Simulation summary

formula & space group & case & functional & remark & result \\
\hline
SiHCl₃(ads) on TaSi₂(10-12) (Si-term., 7.9 CH₃/nm² preadsorbed) & - & 1.53 nm² surface supercell & r2SCAN+rVV10//rev-vdW-DF2 & the same calculation in rev-vdW-DF2 missed its lab check on clean surfaces; the surface itself rearranges; an adsorbed state may be short-lived; the layer has a lower arrangement that the search missed & ΔE_ads relative to the clean surface (positive = weaker adsorption) 0.01 eV \\
α-Al2O3 & R-3c & Mg on Al's site next to interstitial H, net spin 0 μB at charge 0 and 1 μB at charge -1, in a metastable form at charge 0 & hybrid DFT (HSE06) & one charge is never the lowest (negative U); one vibration describes it poorly; such values missed their lab check & Huang–Rhys factor in charge state 0, starting from the geometry of charge state -1 28; effective phonon energy ħΩ in charge state 0, along the 0/-1 configuration coordinate 156 meV; effective phonon energy ħΩ in charge state -1, along the 0/-1 configuration coordinate 70 meV \\
Al₃Ni₂ & No. 164 & substitutional magnesium on the aluminum site, most stable of the symmetry-inequivalent sites, chemical-potential limits from the pure elements or the onset of spontaneous vacancies, other compounds neglected & DFT (r2SCAN) & not checked against measurements & dissolution energy of Mg from bulk Mg (Ni-rich) 0.09 eV; dissolution energy of Mg from bulk Mg (Al-rich) 1.16 eV \\
amorphous In-Zn oxide (In:Zn = 5:1) & - & In atom (bonded to 5 O; 3.90 Å from the defect) at an O vacancy (charge +2; the missing O was bonded to 2 In and 1 Zn; nearest metals Zn at 2.1 Å, In at 2.5 Å, In at 2.5 Å, Zn at 2.6 Å and In at 3.4 Å) & DFT (r2SCAN) & such values missed their lab check, which had only other elements; a learned potential made the glass & ¹¹⁵In C_Q 248 MHz; asymmetry ηQ of the quadrupole coupling tensor 0.74 \\
gallium nitride (GaN) & - & substitutional cadmium on the gallium site neighboring substitutional cadmium on the gallium site, charge -1, spin 1/2, about Cs symmetry, nucleus: Cd with 4 N at 2.15 to 2.19 Å, part of the defect, 2.19 Å from the atom with the most spin, the higher in isotropic coupling's size of 2 such & r2SCAN on HSE06 geometries & the isotropic part lacks core polarization & isotropic hyperfine parameter a(¹¹¹Cd) 226 MHz; axial hyperfine parameter b of ¹¹¹Cd (defined by A∥ = a + 2b) -26.5 MHz \\
GeSe₂ in the amorphous state & - & one HCl molecule, transition state with closest guest–host pair H···Se at 2.13 Å, in one cell's bottleneck centred 2.49 Å from the nearest atom of the glass without the guest & r2SCAN+rVV10 & a learned potential made the glass; one of the path's saddles is unconfirmed, so the barrier may be too low & highest harmonic eigenfrequency of the guest with the glass immobilised 2220 cm-1; 2nd highest harmonic vibrational wavenumber of the guest in the rigid glass 570 cm-1; guest harm. vib. freq. (3rd highest, glass fixed) 530 cm-1; 4th highest harmonic frequency of the guest (host atoms fixed) 200 cm-1; 5th highest harmonic frequency of the guest (host atoms fixed) 140 cm-1 \\
amorphous Ti₄₂Si₈N₅₀ with one added Ge atom & - & largest-void insertion with ionic relaxation, mean of the per-site values & RPBE on r2SCAN geometries & the same calculation in r2SCAN missed its lab check; a learned potential made the glass; an estimate, as the glass settled further at some sites; the glass settled further at some sites; other atoms move most in some hops; single hops understate the barrier to diffusion & solution energy at the saddle point of the lowest-barrier hop, relative to bulk Ge 2.51 eV \\
indium phosphide (InP) & - & substitutional manganese on the indium site, -1 charge state, S = 5/2, nearly tetrahedral (Td) symmetry & PBEsol on HSE06 geometries & - & total indium spin population 0.24 electrons; total manganese spin population 4.39 electrons; total phosphorus spin population 0.37 electrons \\
amorphous In-Ga-Zn oxide (In:Ga:Zn = 5:1:6) & - & O atom (bonded to 1 Ga and 2 Zn; 3.04 Å from the defect) at interstitial H (charge +1; as a hydroxyl; nearest metals In at 2.6 Å, Zn at 2.7 Å, In at 2.8 Å, In at 2.8 Å and Ga at 2.9 Å) & DFT (r2SCAN) & not checked against measurements; a learned potential made the glass; without the cell's charged background, about 0.2 eV higher per unit of positive charge; with the core hole its sign may differ & initial-state O 1s core-level shift (CLS) from the mean O binding energy in the defect-free film -0.12 eV; initial-state O 1s core-level binding energy shift relative to the same atom in the defect-free structure 0.02 eV \\
bare, unpassivated (001) surface of the monoclinic polymorph of HfO₂ & - & surface Hf atom (bonded to 5 O, and to C of the adsorbate; 0.8 Å below the adsorbate-free surface's top heavy atom) beside intact adsorbed AlMe3, 0.95 nm⁻² coverage & HSE06 ΔSCF on r2SCAN+rVV10 geometries & its lab check passed, but had no case like this; the surface is metastable, as it has a lower form; at best metastable, as a reacted form is lower; less sure for a transition metal in a compound & binding energy offset of the hafnium 4f7/2 photoemission peak from the substrate's own peak 0.12 eV \\
nickel (Ni) & No. 225 & phosphorus in an interstitial position, FM, at 1 bar P2, compound formation neglected & RPBE & not checked against measurements & log10 of the phosphorus solubility (atoms per host atom) at 100 °C -11.1; log10 of the phosphorus solubility (atoms per host atom) at 400 °C -8.4; log10 of the phosphorus solubility (atoms per host atom) at 800 °C -7.1 \\
Ir–CH₂CH bond cleavage in adsorbed Ir(CH₂CH), giving Ir* + CH₂CH*, on Ir(100) & - & - & harmonic transition-state theory on r2SCAN+rVV10//rev-vdW-DF2 & the same calculation in rev-vdW-DF2 missed its lab check on barriers & log10 k_fwd (s⁻¹) at 200 °C 8.7; log10 k_fwd (s⁻¹) at 300 °C 9.4; log10 k_fwd (s⁻¹) at 400 °C 9.9; log10(k_rev/s⁻¹) at 300 °C, per site at unit coverages 6.7 \\